We ran r²SCAN on an O atom (bonded to 2 In and 2 Zn at 2.02 to 2.36 Å) in amorphous In-Zn-O with In:Zn = 5:1 (pristine, quenched model 6) (remark: such values missed their lab check; a learned potential made the glass; the sign means little, as η is near 1) and found that its ¹⁷O quadrupole coupling constant (C_Q) is 3.21 MHz and its EFG asymmetry parameter η is 0.96.
When K diffusion via vacancies in NiSi₂ (space group Fm3̄m, no. 225) (Si-site substitutional–vacancy pair, vacancy also on the Si site) is calculated with RPBE on r2SCAN geometries (remark: not checked against measurements; activation energies built on it missed their lab check), the Em (3D) is 2.18 eV and the E_saddle,max (solute hops) − E_min (solute–vacancy pair) is 2.18 eV.
When the reaction Si-O + HCl → Si-Cl + H-O of one molecule with one Si-O bond in Hf₂Si₂O₅N₂ (amorphous) (at one 1.6 Å bond picked for a low transition state and for a low product, with the attacked Si bonded to 3 O and 1 N, and the leaving O to 1 Si and 1 Hf at an angle of 137° to the bond) is calculated with r2SCAN on r2SCAN+rVV10 geometries (remark: not checked against measurements; a learned potential made the glass; the search is unsure in glasses with a metal), the energy of the pre-reaction complex relative to the gas-phase molecule and the bare glass is 0.50 eV.
When a Ga atom (neighbours O at 1.80, 1.83 and 1.91 Å; H at 1.68 Å; nearest metal Ga at 2.71 Å; 1.68 Å from the defect) at an O vacancy holding one H (charge +1; as H on metal; the missing O was bonded to 3 Ga; nearest metals Ga at 1.6 Å, Ga at 2.2 Å, Ga at 2.7 Å, Zn at 3.2 Å and Ga at 3.5 Å) in amorphous Ga-Zn-O with Ga:Zn = 2:1 is calculated with r²SCAN (remark: not checked against measurements; a learned potential made the glass; without the cell's charged background, about 0.2 eV higher per unit of positive charge; with the core hole its sign may differ), the initial-state Ga 1s core-level shift (CLS) from the mean Ga binding energy in the defect-free film is 0.54 eV and the initial-state chemical shift of the Ga 1s XPS binding energy from the same atom's defect-free value is 0.12 eV.
We ran RPBE//r2SCAN+rVV10 on the reaction O-Si(OEt)3* + O → O-Si(OEt)2(OCHMe)* + OH (hydrogen abstraction by a radical; following O-H* + Si(OEt)4 → O-Si(OEt)3* + EtOH; the grafted Si is bonded to one O of the surface) on SiO₂(101) (α-cristobalite, 4.9 single silanols/nm²) (simulation cell of area 1.63 nm²) (remark: not checked against measurements; no saddle was found) and found that its overall barrier Eb (biggest climb from any state to a downstream state, up to and including desorption) is 0.15 eV.
We ran r²SCAN on a Se-for-N substitution (Se_N) in β-Si₃N₄ (space group P6₃/m, no. 176) (N position 2c on the triad axis, defect with net charge -1) and found that its smallest eigenvalue of the on-site force-constant matrix of Se is 9.3 eV/Å², its on-site force constant of Se along the intermediate principal axis is 23.0 eV/Å² and its Se self-force constant along the stiffest principal axis is 27.0 eV/Å².
When the band of the bend of OH bonded to two Zn (the lower in wavenumber of 2 such; one mode per cell) at the reacting site after the step O-H* + O-ZnEt* → (O)2Zn* + C2H6 (earlier: ZnEt2 binds at O-H and loses Et as C2H6) on a-InGaZnO₄ with 6.9 surface OH sites per nm² (simulation cell of 1.2 nm²) is calculated with rev-vdW-DF2 (remark: such values missed their lab check in r2SCAN+rVV10; one small patch, and a learned potential made the glass; the product may have lower forms; less sure, as it couples to atoms that were held), the harmonic vibrational frequency is 731 cm^-1.
When NbN (space group Fm3̄m, no. 225) (under [100] uniaxial compressive stress) is calculated with r²SCAN (remark: in r2SCAN the structure is unstable, or nearly so, even before it's strained), the relative volume change at 27% compressive strain is 9.1 % and the relative volume change at 28% compressive strain is 10.4 %.
When a C dangling bond (backed by three Si, a C adatom on the hollow site) with added H near the interface of SiO2 on the polar faces of 4H-SiC (model 3) (0.4 Å from interface 1 on the amorphous SiO₂ side, Si-face (0001) 4H-SiC/SiO₂ interface) is calculated with HSE06 (remark: one site in one model; a lower structure may be missing; this method missed its lab check), the binding energy with respect to atomic H (positive = exothermic binding), q = 0 → 0 is 4.72 eV, the binding energy with respect to atomic H (positive = exothermic binding), q = -1 → -1 is 3.36 eV, the energy required to remove the bound H as a free atom when the Fermi level lies at the 4H-SiC valence band maximum (VBM) is 4.56 eV, the binding energy relative to an isolated H atom with the Fermi level at midgap of 4H-SiC (positive = bound) is 4.72 eV and the binding energy relative to an isolated H atom with the Fermi level at the conduction band minimum of 4H-SiC (positive = bound) is 3.72 eV.
When the reaction Ru(hfac)2(CO)2* → Ru(hfac)2(CO)* + CO* on Ru(0001) precovered with 3.8 CO per nm² (1.59 nm² cell, hfac: hexafluoroacetylacetonate) is calculated with harmonic transition-state theory on rev-vdW-DF2 (remark: this method missed its lab check on clean surfaces' barriers; may be too fast, as any rise to the separated fragments isn't counted), the decadic logarithm of the forward rate coefficient in s⁻¹ at 200 °C is 10.4, the decadic logarithm of the forward rate coefficient in s⁻¹ at 300 °C is 10.9 and the decadic logarithm of the forward rate coefficient in s⁻¹ at 400 °C is 11.2.
We ran HSE06 on r2SCAN geometries on an O atom (bonded to 3 In and 1 Ga; 3.75 Å from the defect) at an O vacancy (charge +2; the missing O was bonded to 2 In and 1 Ga; nearest metals Ga at 2.0 Å, In at 2.1 Å, In at 2.5 Å, In at 3.0 Å and In at 3.2 Å) in amorphous In-Ga oxide (In:Ga = 1:2) (remark: such values missed their lab check; a learned potential made the glass; the sign means little, as η is near 1) and found that its ¹⁷O quadrupole coupling constant (C_Q) is 5.37 MHz.
We ran RPBE//rev-vdW-DF2 on the reaction MoOCl4* → MoCl4* + O* on Mo(321) precovered with 7.2 CH3 per nm² (1.11 nm² cell) (remark: the barrier may be too high, as the path starts above the reactants' lowest state; the layer rearranges into a higher form than its reference, and a lower one may exist; the search may have missed a lower arrangement of the layer; the clean surface's value is doubtful) and found that its change in apparent activation energy relative to the clean surface, both measured from the gas phase is 6.05 eV.
When Pd on Nb's site in NbC (space group Fm-3m) is calculated with PBEsol on r2SCAN geometries (remark: not checked against measurements; the ideal crystal is unstable in this method), the solution energy of Pd relative to bulk Pd and bulk Nb is 4.63 eV.
We ran r²SCAN on an excess hydrogen atom in a-Ru₇₀Ta₃₀ (in one cell, at the most stable site, with nearby atoms Ru 1.87, Ru 2.07, Ru 2.08, Ru 2.09, Ta 2.23, Ta 2.68 Å away, without zero-point energy) (remark: this method missed its lab check on diffusion barriers; a learned potential made the glass) and found that its solution energy per atom at the energetically most favourable site, relative to H₂(g) is -0.28 eV.
We ran harmonic transition-state theory on RPBE//rev-vdW-DF2 on the reaction Ir(EtCp)(cod)* → Ir(cyclo[C(CHCH3)CHCHCHCH])(cod)* + H* on Ir(211) (cod: 1,5-cyclooctadiene) (remark: an adsorbate's ring lies on the surface, and has nearly left its metal) and found that its decadic logarithm of the forward rate coefficient in s⁻¹ at 200 °C is 5.6, its decadic logarithm of the forward rate coefficient in s⁻¹ at 300 °C is 7.0, its decadic logarithm of the forward rate coefficient in s⁻¹ at 400 °C is 8.0 and its log10 of the site-normalized backward rate constant in s⁻¹ at unit coverages, 300 °C is -6.9.
We ran HSE06 on r2SCAN geometries on an added Fe atom in a-Si₃N₄ (q = +3, midgap Fermi level, mean over the most stable site in each supercell) (remark: not checked against measurements; a learned potential made the glass; charge or spin leaves the guest in some cells; the guest binds to a flaw of the glass in some cells) and found that its solution energy with a gas-phase Fe atom as reference is -0.31 eV.